DFT results

- PtAl2 (space group Fm-3m, no. 225), fluorite, sheared on the (001) plane in the [100] direction, all other stresses relaxed to zero: r2SCAN meta-GGA minimum phonon frequency over q-points commensurate with a small supercell at a shear strain of 7% (excluding acoustic modes at Γ, imaginary given as negative) 1.23 THz, minimum phonon frequency over q-points commensurate with a small supercell at a shear strain of 8.8% (excluding acoustic modes at Γ, imaginary given as negative) -0.53 THz
- Ru (space group P63/mmc), in tension along [0001], other stresses relaxed: r2SCAN meta-GGA (remark: past the first instability in r2SCAN) min. phonon freq. (7.5% tensile strain, small-supercell q-points, excl. Γ acoustic modes, imaginary if < 0) -1.06 THz, min. phonon freq. (10% tensile strain, small-supercell q-points, excl. Γ acoustic modes, imaginary if < 0) -3.06 THz, min. phonon freq. (15% tensile strain, small-supercell q-points, excl. Γ acoustic modes, imaginary if < 0) -4.69 THz
- AlN (space group P63mc), wurtzite structure, under a constant hydrostatic pressure of 4 GPa, in tension along [0001], other stresses relaxed, stress and strain counted from the hydrostatic state: r2SCAN meta-GGA min. phonon freq. (15% tensile strain, small-supercell q-points, excl. Γ acoustic modes, imaginary if < 0) 4.72 THz
- Si3N4 (space group P6_3/m, no. 176), β-Si3N4 structure, uniaxial tensile stress along [10-11]: r2SCAN meta-GGA lowest phonon frequency (of the zone-centre optical modes, negative if imaginary, at 22.5% tensile strain) 4.54 THz
- Al (space group Fm-3m), under a constant hydrostatic pressure of 8 GPa, in tension along [111], other stresses relaxed, stress and strain counted from the hydrostatic state: r2SCAN meta-GGA (remark: past the first instability in r2SCAN) min. phonon freq. (20% tensile strain, small-supercell q-points, excl. Γ acoustic modes, imaginary if < 0) -1.84 THz, min. phonon freq. (22.5% tensile strain, small-supercell q-points, excl. Γ acoustic modes, imaginary if < 0) -2.58 THz
- CoSi2 (space group Fm-3m, no. 225), C1 (fluorite) structure, fully relaxed tensile deformation in the [110] direction: r2SCAN meta-GGA min. phonon freq. (10% tensile strain, small-supercell q-points, excl. Γ acoustic modes, imaginary if < 0) 1.63 THz, min. phonon freq. (12.5% tensile strain, small-supercell q-points, excl. Γ acoustic modes, imaginary if < 0) 1.14 THz
- W (space group Im-3m, no. 229), tensile axis ∥ [210], all other σ_ij = 0: r2SCAN meta-GGA min. phonon freq. (12.5% tensile strain, small-supercell q-points, excl. Γ acoustic modes, imaginary if < 0) 2.17 THz
- WSi2 (space group I4/mmm, no. 139), C11b structure, (013)[100] shear, all other stress components relaxed: r2SCAN meta-GGA minimum phonon frequency over q-points commensurate with a small supercell at a shear strain of 17.5% (excluding acoustic modes at Γ, imaginary given as negative) 1.48 THz
- Ru2Al3 (space group I4/mmm, no. 139), Os2Al3 prototype, [001] tensile loading, all other stresses zero: r2SCAN meta-GGA min. phonon freq. (15% tensile strain, small-supercell q-points, excl. Γ acoustic modes, imaginary if < 0) 0.76 THz
- C (space group Fd-3m, no. 227), under uniaxial strain perpendicular to (110), in-plane lattice parameters fixed: r2SCAN meta-GGA (remark: past the first instability in r2SCAN) min. phonon freq. (21% tensile strain, small-supercell q-points, excl. Γ acoustic modes, imaginary if < 0) 10.52 THz
- TaN (space group P-6m2), WC-type structure, under a constant hydrostatic pressure of 8 GPa, in tension along [0001], other stresses relaxed, stress and strain counted from the hydrostatic state: r2SCAN meta-GGA min. phonon freq. (10% tensile strain, small-supercell q-points, excl. Γ acoustic modes, imaginary if < 0) 2.75 THz, min. phonon freq. (15% tensile strain, small-supercell q-points, excl. Γ acoustic modes, imaginary if < 0) 2.41 THz
- NiAl (space group Pm-3m, no. 221), under (112)[-1-11] shear, all other stress components relaxed: r2SCAN meta-GGA minimum phonon frequency over q-points commensurate with a small supercell at a shear strain of 35% (excluding acoustic modes at Γ, imaginary given as negative) 2.85 THz
- Si (space group Fd-3m, no. 227), relaxed (111)[11-2] shear, constant hydrostatic P = 8 GPa, stress and strain measured from the pressurized state: r2SCAN meta-GGA minimum phonon frequency over q-points commensurate with a small supercell at a shear strain of 24.5% (excluding acoustic modes at Γ, imaginary given as negative) 3.28 THz